| Crystal | Space group | System | Method | Remark | Highest optical phonon frequency at Γ [1/cm] |
|---|---|---|---|---|---|
| MoSi2-type AlAu2 | - | - | CHGNet 0.3.0 (machine-learned potential) | without LO-TO splitting | 216 |
| tetragonal SnGe3 | P-4m2 | -1% equibiaxial strain in (100) | DFT (PBE) | without LO-TO splitting | 247 |